DFT results

Formula & Symmetry & Case & Functional & Calculated band gap [eV] \\
\hline
Ti2N2O & Cc & - & GGA-PBE & 1.45 \\
Mg2VO4 & Fd-3m, no. 227 & no spin & r²SCAN & 0.00 \\